Formula; Symmetry; System; Method; Remark; Result
NbPt2Zn3; P4/mmm; cell parameters taken from NbNi2Zn3; PBEsol; -; "electronic DOS in a window of about ±0.2 eV centered on the Fermi energy 0.274 states/eV per atom; direction-averaged ω_p 5.083 eV; ab-plane unscreened plasma frequency 5.260 eV; ħω_p,c 4.710 eV; product of resistivity and electron mean free path, averaged over directions 14.96 10⁻¹⁶ Ω m²; basal-plane ρλ 13.85 10⁻¹⁶ Ω m²"
Cd3MgS3Te; Pmn2_1; -; PBEsol; -; "minimum optical phonon frequency ω_min at the Γ point (imaginary modes negative) 34.50 1/cm; ⟨ε_∞⟩ 6.176; orientationally averaged refractive index in the long-wavelength limit 2.485"
NiCu3Ag2; P-3m1; +1% uniaxial strain along [0001]; r2SCAN; -; "electronic DOS in a window of about ±0.2 eV centered on the Fermi energy 0.445 states/eV per atom; energy relative to the unstrained structure 0.799 meV per atom; applied uniaxial stress (σ > 0 for tension) 1.627 GPa"
GeN8Si5; F-43m; [111] axis strained uniaxially by -1.6%; PBEsol; -; "energy relative to the unstrained structure 4.798 meV per atom; applied uniaxial stress (σ > 0 for tension) -11.31 GPa"
hexagonal GaN; -; shear strain of +6.75% between the [1-100] and [11-20] directions; GFN1-xTB (tight binding); -; minimum optical phonon frequency ω_min at the Γ point (imaginary modes negative) 96.52 1/cm
BaMn2P2; P-3m1; -; PBEsol+DMFT; -; "maximum long-time d-shell magnetic moment in the paramagnetic phase 2.040 μ_B; highest instantaneous on-site magnetic moment of the d electrons 2.691 μ_B"
CdHgTe2; P-4m2; at 8 GPa; r2SCAN; -; volume 30.7 Å3/atom
GeO12Si2SnSr4; P1; -; PBEsol; -; volume 14.8 Å3/atom
Hg2MgSeTe3Zn; Pmm2; -; r2SCAN-L; -; directional harmonic mean hole mass ⟨1/m_h*⟩⁻¹ 0.133 m_0
NbRu5; P-62m; -; PET-OMAD-S (machine-learned potential); -; "C44 122.5 GPa; ν_H 0.301; speed of sound (longitudinal, polycrystalline) 6.221 km/s; speed of sound (shear waves, polycrystal) 3.317 km/s; Debye temperature (elastic) 458.3 K"
LuNi2P2; P-3m1; -; PBEsol+DMFT; -; "maximum long-time d-shell magnetic moment in the paramagnetic phase 0.083 μ_B; highest instantaneous on-site magnetic moment of the d electrons 1.025 μ_B; ratio of the quasiparticle effective mass to the band mass 1.217"
LaAuO2; R-3m; -; N12; -; minimum optical phonon frequency ω_min at the Γ point (imaginary modes negative) 83.45 1/cm
MgHgZn2Te4; P3m1; -; r2SCAN; -; directional harmonic mean hole mass ⟨1/m_h*⟩⁻¹ 0.233 m_0
CuLaS2; P3m1; shear strain of +0.75% between the [0001] and [1-100] directions; r2SCAN; without LO-TO splitting; top zone-centre optical mode 321 1/cm
BeCd3S4; I-42m; -; HSE06; -; formation energy -0.82 eV atom⁻¹
CHf2N2Ti; I4mm; -; r2SCAN; -; "electronic DOS in a window of about ±0.2 eV centered on the Fermi energy 0.313 states/eV per atom; direction-averaged ω_p 5.923 eV; ab-plane unscreened plasma frequency 6.434 eV; ħω_p,c 4.737 eV; product of resistivity and electron mean free path, averaged over directions 10.09 10⁻¹⁶ Ω m²; basal-plane ρλ 8.755 10⁻¹⁶ Ω m²"